GGA-PBE run on trigonal ordered Zn0.5Hg0.5S0.5Te0.5(11-20) (space group No. 156), 8.6 Å thick film finished: theoretical smallest direct gap = 1.140 eV
r2SCAN+rVV10 run on CrO2, (001)-oriented slab, thickness ≈ 7 Å, Se substituted for the outermost O finished: vacuum work function = 5.13 eV